When a missing oxygen atom near the interface of o-HfO2(100) on a-SiO2 (1.9 Å from interface 1 in a-SiO2, coordinated by 2 Si) is calculated with TASK (remark: one site in one model; a metastable level in HSE06; the defect moves or rebonds away from this site; not converged with the cell's size; the same calculation in HSE06 missed its lab check), the trap level E_t(+2/+1) referenced to E_V of orthorhombic HfO2 is 3.85 eV.